r2SCAN with a full core hole predicts that an O atom (neighbours Ga at 1.84 Å (which has 5 O), Zn at 1.92 Å (4 O), In at 2.10 Å (5 O)) in a-InGaZnO4 (cooling rate 270 K/ps) (sample 3, generated by quenching, no defect introduced, smeared by 1 eV, energy axis anchored to the peak position measured for ZnO) (remark: not checked against measurements; a learned potential made the glass) has an oxygen K-edge photoabsorption cross section at peak 1 of 3 of 1.14 Mb, an O K-edge XAS peak cross-section (peak 2 of 3) of 0.60 Mb and an O K-edge XANES intensity at the top of peak 3 of 3 (as a cross section) of 0.45 Mb.